We ran r²SCAN on the (010) surface of La<sub>2</sub>Cu<sub>2</sub>O<sub>5</sub> in Pbam, no. 55 (15.6 Å film) and found that its density of states within about 0.2 eV of the Fermi level is 0.297 states/eV per atom.

When the (010) surface of strontium metavanadate in C2/m, no. 12 (7.3 Å film) is calculated with r²SCAN+D3(BJ), the surface energy is 0.74 J/m2.

When the (110) surface of Mg<sub>4</sub>IrCu in P4/mmm, no. 123 (9.1 Å film) is calculated with r²SCAN+SOC (remark: doubtful: it includes the strain energy of another functional's geometry), the surface energy is 1.31 J/m2.

When VMoC in P3m1, no. 156 is calculated with r²SCAN+SOC (remark: doubtful: it includes the strain energy of another functional's geometry), the formation energy is -0.39 eV/atom.